Simulation summary

Q: What does r2SCAN give for InZrN (#166)?
A: The net moment is 0.00 μB per atom.

Task: estimate the r2SCAN+U result for the (001) surface of CuNiO2 (I41/amd).
Answer: ionization potential 5.10 eV

Task: estimate the r2SCAN result for Ba2VP4 (#122).
Answer: volume 27.2 Å³ per atom

Q: What does r2SCAN give for HfMnZn2 (#194)?
A: The energy of formation is -0.23 eV per atom.

Q: What does r2SCAN+U give for Cu5MnRh6O13 (#187)?
A: The gain of the lowest order found, collinear or not, over the try's own is 32.5 meV per magnetic atom, the gain of a non-collinear order with the crystal held is 23.2 meV per magnetic atom, the angle between the nearest spins that lie on no one line is 120 °, the gain of a non-collinear order over the lowest collinear one is 22.1 meV per magnetic atom, the gain of a non-coplanar order over the lowest flat or collinear one is 0.0 meV per magnetic atom and the magnetisation with spins free to turn is 0.00 T.

Task: estimate the r2SCAN result for V3Mn4Ga (#166).
Answer: bulk modulus 86 GPa

Q: What does r2SCAN+rVV10 give for NH4CrI3 (Cc)?
A: The energy of formation is -0.51 eV per atom.

Task: estimate the r2SCAN result for MgBe6C2N2 (#115).
Answer: volume 7.6 Å³ per atom

Q: What does r2SCAN give for a (100)-oriented RbTiTe2 surface (#12)?
A: The surface energy is 0.14 J/m².

Q: What does the RPA on formation and cohesion (on r2SCAN's orbitals) give for ZrIn2 (I41/amd)?
A: The cohesive energy by the RPA is 4.00 eV per atom.

Q: What does r2SCAN give for a (0001)-oriented ScRe2Os2B3C2 surface (#194)?
A: The surface energy is 3.32 J/m².

Q: What does r2SCAN give for RbPaN2 (#166)?
A: The volume is 18.9 Å³ per atom.

Task: estimate the r2SCAN result for a (100)-oriented Ca6Pt5RhF24 surface (#2).
Answer: work function 4.92 eV

Task: estimate the r2SCAN result for Mg2NbN3 (#15).
Answer: shear modulus 151 GPa and Young's modulus 361 GPa

Task: estimate the r2SCAN+rVV10 result for a (100)-oriented BiInS2 surface (#11).
Answer: surface energy 0.38 J/m²

Q: What does r2SCAN give for a (11-20)-oriented Zr5Pt3C surface (#193)?
A: The surface energy is 1.99 J/m².